DFT results

With r2SCAN+rVV10 with HSE06 band edges, we obtain for F-43m CdTe(110) on Cc Cu2GeSe3(010) a valence band offset of CdTe with respect to Cu₂GeSe₃ of -0.116 eV and a conduction band offset of CdTe with respect to Cu₂GeSe₃ of 0.692 eV.
Calculations on Mg₂Ir₅BeB₂ in P4/mbm with r2SCAN yield a density ρ of 14.15 g/cm³, a decomposition energy (negative if stable) of -40 meV per atom, an atomisation energy per atom of 6.08 eV per atom and a N(E_F) of 0.35 per eV per atom.
With r2SCAN+rVV10, we obtain for a Ba₂Nb₅O₉ (001) (P4/mmm)/aluminum antimonide (110) (F4̄3m) junction (remark: this method failed a lab check: work of separation) a W_sep of 0.674 J/m^2.
Calculations on an InₓAl₁₋ₓN (x = 0.0625)/AlₓGa₁₋ₓN (x = 0.8125) heterostructure grown on AlN(0001) with HSE06+SOC (remark: this method failed a lab check: barrier for holes) yield a valence band offset of In₀.₀₆₂₅Al₀.₉₃₇₅N with respect to Al₀.₈₁₂₅Ga₀.₁₈₇₅N of 0.114 eV.
Calculations on an InₓAl₁₋ₓAs (x = 0.75)/InAs₁₋ₓPₓ (x = 0.3125) heterostructure grown on GaSb(001) with HSE06+SOC yield a conduction band offset of InAs₀.₆₈₇₅P₀.₃₁₂₅ with respect to In₀.₇₅Al₀.₂₅As of -0.169 eV, a valence band offset of In₀.₇₅Al₀.₂₅As with respect to InAs₀.₆₈₇₅P₀.₃₁₂₅ of 0.0102 eV, a theoretical bandgap of In₀.₇₅Al₀.₂₅As of 0.631 eV and a theoretical bandgap of InAs₀.₆₈₇₅P₀.₃₁₂₅ of 0.472 eV.
With r2SCAN+rVV10, we obtain for an aluminum (111) (Fm3̄m)/lead fluoride (111) (Fm3̄m) junction (remark: this method failed a lab check: work of separation) a W_sep of 0.764 J/m^2.
Calculations on a holmium (101̄0) (P6₃/mmc)/cadmium sulfide (110) (F4̄3m) junction with r2SCAN+rVV10 (remark: this method failed a lab check: work of separation) yield a W_sep of 2.51 J/m^2.
With r2SCAN+rVV10, we obtain for P63/mmc Ti(10-10) on C2/m Hf2Te(001) a W_sep of 2.52 J/m^2, a minimum atom–atom distance between film and substrate of 2.73 Å and a work function of Ti minus that of Hf₂Te of 0.558 eV.
Calculations on La₂Ni₂Si in Immm with r2SCAN yield an enthalpy of formation of -0.5 eV per atom.
Calculations on a cesium sulfide (100) (Pnma)/zinc oxide (112̄0) (P6₃mc) junction with r2SCAN+rVV10 yield a W_sep of 0.660 J/m^2, a minimum atom–atom distance between film and substrate of 2.19 Å and an interface dipole barrier of -2.27 eV.
With r2SCAN+rVV10, we obtain for a strontium pyroniobate (010) (Cmc2₁)/barium stannate (110) (Pm3̄m) junction a W_sep of 1.16 J/m^2, a minimum atom–atom distance between film and substrate of 2.38 Å and an interface dipole barrier of -0.0818 eV.
Calculations on a magnesium chloride (0001) (P3̄m1)/palladium tetrafluoride (110) (Fdd2) junction, fit 2 with r2SCAN+rVV10 yield a W_sep of 0.163 J/m^2, a minimum atom–atom distance between film and substrate of 2.80 Å and an interface dipole barrier of -0.820 eV.